First-principles data

formula, case, theory, remark, pre-modification mean ICOHP of intact back bonds to W for lifted surface W coordinated by 4 added O [eV], "ICOHP averaged over the remaining back bonds to W after the modification step, for a lifted surface W bonded to 4 of the added O atoms [eV]"
initially clean W(110) after adsorption of 21.2 O atoms per nm², 0.85 nm² cell, r2SCAN+rVV10, "a rebuilt layer, which a real surface needn't reach; from a provisional projection; this coverage is unstable against its neighbours, or a lower structure was missed", -2.57, -0.21